Mn3AlB4 in #47, +1% biaxial strain in the (001) plane / PBEsol+DMFT / largest long-lived d-shell local moment in the paramagnetic state: 1.370 Bohr magnetons / largest unscreened (instantaneous) d-shell local moment: 2.223 Bohr magnetons